Computed values

a-SiO2 slab with 4.1 surface OH per nm², reaction [C5H15N2Si]* + Ru(tmm)(CO)3 → [C5H15N2Si]Ru(tmm)(CO)2* + CO (Ru(tmm)(CO)3 = tricarbonyl(trimethylenemethane)ruthenium) at a full inhibitor layer of tris(dimethylamino)(methyl)silane (bound by SiMe(NMe2)3 + H* → SiC5H15N2* + C2H7N; 1.4 per nm²), less one molecule per cell,, 1.45 nm² cell, gas at 10 Pa by transition-state theory on r²SCAN+rVV10 (remark: not checked against measurements; an unconfirmed saddle; one patch of a glass that a learned potential made; the slab has a lower form; with estimated vibrations) → log₁₀ of the net reaction rate per surface site (s⁻¹) at 150 °C, side reactions ignored -22.7, log₁₀ of the net reaction rate per surface site (s⁻¹) at 250 °C, side reactions ignored -18.6, log₁₀ of the net reaction rate per surface site (s⁻¹) at 350 °C, side reactions ignored -15.8
amorphous Si3N4 with 4.3×10¹⁴ cm⁻² NH2 and 4.3×10¹⁴ cm⁻² NH, reaction MoF6 → MoF5* + F* at a full inhibitor layer of acetic acid (bound by AcOH + NH2* → C2H3O2* + NH3; 4.3 per nm²), 1.16 nm² cell, gas at 10 Pa by transition-state theory on HSE06-D3(BJ)//r²SCAN+rVV10 (remark: not checked against measurements; from a constrained structure, not a true saddle; its edge-sharing tetrahedra may be unusually reactive; its electronic state is in doubt; one patch of a glass that a learned potential made; the product can fall back, so it assumes a further step that takes 1 s; the slab has a lower form; with estimated vibrations) → log₁₀ of the net reaction rate per surface site (s⁻¹) at 250 °C, side reactions ignored -4.9, log₁₀ of the net reaction rate per surface site (s⁻¹) at 400 °C, side reactions ignored -6.9, log₁₀ of the net reaction rate per surface site (s⁻¹) at 550 °C, side reactions ignored -8.1